{"compound": "tetragonal Rh2CoIn", "space_group": "I4/mmm, #139", "method": "PBEsol", "magnetic moment per atom [μB per atom]": 0.7}
{"compound": "hexagonal Sb2Te", "space_group": "P-3m1", "system": "-1.5% uniaxial strain along [11-20]", "method": "HSE06+D3(BJ)", "calculated band-gap energy [eV]": 0.0}
{"compound": "hexagonal Co6VSi4", "space_group": "P-6m2, #187", "method": "PET-OMat-S (machine-learned potential)", "compression modulus [GPa]": 211}
{"compound": "HfTi3CN2", "space_group": "P1", "system": "-0.8% uniaxial strain along [100]", "method": "MACE-MPA-0 (machine-learned potential)", "strain-induced change in total energy [meV/atom]": 0.620, "uniaxial stress (+ tensile, − compressive) [GPa]": -2.117}
{"compound": "tetragonal PuSbTe", "space_group": "P4/nmm, #129", "method": "HSE03", "magnetic moment per atom [μB per atom]": 1.6}
{"compound": "rhombohedral In6WO12", "space_group": "R-3, #148", "method": "HSE06", "unit-cell parameter a [Å]": 9.517, "c lattice constant [Å]": 8.950, "volumetric mass density [g/cm^3]": 7.556, "average nearest-neighbor distance [Å]": 2.017, "minimum first-shell distance around In [Å]": 2.072, "maximum distance from In to its first-shell neighbors [Å]": 2.292, "experiment": "a = 9.48, c = 8.941 Å (rhombohedral, powder, X-ray diffraction)"}
{"compound": "Co2Cu3NiAl6", "space_group": "Pm", "system": "+4.5% uniaxial strain along [001]", "method": "r2SCAN", "maximum distance from Co to its first-shell neighbors [Å]": 2.543, "average transverse strain [%]": -0.916}
{"compound": "cubic BiTlF6", "space_group": "Fm-3m, #225", "system": "-1.2% uniaxial strain parallel to [001]", "method": "r2SCAN", "atomic volume [Å³ per atom]": 21}
{"compound": "orthorhombic Sc2S2Te", "space_group": "Immm, #71", "method": "HSE06", "maximum distance from Te to its first-shell neighbors [Å]": 2.902}
{"compound": "orthorhombic HfZr2Pd4Ge2Si2", "space_group": "Immm, #71", "method": "HSEsol", "average DOS within approximately ±0.4 eV of the Fermi level [states/eV per atom]": 0.231}
{"compound": "rhombohedral LiNbS3", "space_group": "R-3, #148", "method": "PBEsol", "elastic stiffness constant C13 [GPa]": 22.46, "elastic stiffness constant C33 [GPa]": 59.81, "elastic stiffness constant C44 [GPa]": 21.45, "Poisson's ratio (Voigt–Reuss–Hill average)": 0.253, "polycrystalline longitudinal sound velocity [km/s]": 4.632, "polycrystalline transverse sound velocity [km/s]": 2.664}
{"compound": "RuNb3C2N2", "space_group": "P3m1", "system": "on the lattice of TaNb3C2N2", "method": "HSE12+SOC", "calculated band-gap energy [eV]": 0.0}